Formula, Case, Method, Remark, Absolute IR intensity A per cell (E-field perpendicular to the surface) [km/mol]
(0001)-oriented β-Si₃N₄ with 6.0 NH₂ and 6.0 NH surface species per nm², "band of the rock of NH2 bonded to Hf (one mode per cell) at the reacting site after the step N-HfCl2(NH2)* + NH3 → N-HfCl(NH2)2* + HCl (earlier: HfCl4 binds at N-H and loses Cl as HCl, then NH3 replaces the grafted group's Cl with NH2, releasing HCl), slab model with a cell area of 1.5 nm²", GGA-PBEsol, "not checked against measurements; the product may have lower forms; less sure, as it couples to atoms that were held", 2.0
Q³ α-cristobalite SiO₂(101) surface (4.9 SiOH nm⁻²), "band of the O-H stretch of hydrogen-bonded OH bonded to Si (the lower in wavenumber of 2 such; one mode per cell) at the reacting site after the step Hf-O-H* + ZnEt2 → Hf-O-ZnEt* + C2H6 (earlier: HfCl4 binds at O-H and loses Cl as HCl, then H2O replaces the grafted group's Cl with OH, releasing HCl (three times)), slab model with a cell area of 1.6 nm²", rev-vdW-DF2, not checked against measurements; the product may have lower forms, 330